According to DFT (r2SCAN), YbAuSn (Imm2, no. 44) has an electrons per atom (filled shells, Sn 5s) of 1.3, a band centre from the Fermi level (filled shells, Sn 5s) of -7.86 eV, an electrons per atom (filled shells, Sn 5p) of 2.9 and a band centre from the Fermi level (filled shells, Sn 5p) of -2.90 eV.